DFT results

According to r²SCAN+U, RbNiAsF6 [P3] has a mean Bader effective charge Q_B of Rb of 0.93 e, a mean Bader effective charge Q_B of Ni of 1.48 e, a mean Bader effective charge Q_B of As of 2.05 e and a mean Bader effective charge Q_B of F of -0.74 e. At the r²SCAN level, Ta5Nb4V [P4/mmm] shows a mean Bader effective charge Q_B of Ta of -0.13 e, a mean Bader effective charge Q_B of Nb of 0.09 e and a mean Bader effective charge Q_B of V of 0.29 e.